DFT results

Within GW (G₀W₀@PBE), ZrSSe [P3m1] (+2.4% uniaxial strain along [11-20], other dimensions held) is found to have a computed band gap of 1.1 eV. As measured, ZrSSe (P-3m1) has a band gap of 1.46 eV (single crystal, n-type, approximate).